Q: What does DFT-PBEsol give for Ta₆C [P3̄1m]?
A: The formation energy is -0.07 eV per atom.

Q: What does mBEEF give for TaMoCo [P3m1] (remark: doubtful: it includes the strain energy of another functional's geometry)?
A: The formation energy is 0.27 eV per atom.

Q: What does DFT-HSE06 give for RbPbP [P63mc]?
A: The formation energy is -0.29 eV per atom.

Q: What does PET-MAD-S 1.6 (machine-learned potential) give for TiNb₃C₃ [R3m]?
A: The formation energy is -0.72 eV per atom.